NiTiGe (Pnma, no. 62), +1.2% biaxial strain parallel to (010) | PET-OMAD-S (machine-learned potential) | energy relative to the unstrained structure 2.770 meV/atom | mean biaxial stress (tension positive) 2.768 GPa
Os₄GeSi₃ (R3, no. 146), +3% biaxial strain parallel to (112̄0) | GGA-PBEsol | energy relative to the unstrained structure 30.34 meV/atom | mean biaxial stress (tension positive) 11.50 GPa